{"compound": "interstitial Cl in amorphous In-Ga oxide (In:Ga = 3:1)", "system": "at a site where it rests at charge -1 as a chloride ion, with Cl bonded to In at 2.63 Å, In at 2.72 Å, In at 2.84 Å, Fermi level at the conduction band minimum, against ½Cl2", "method": "HSE06 (relaxed in HSE06)", "remark": "a learned potential made the glass; not checked against measurements; one site in one model", "defect formation energy E^f[X^q] for q = -1 [eV]": 0.07}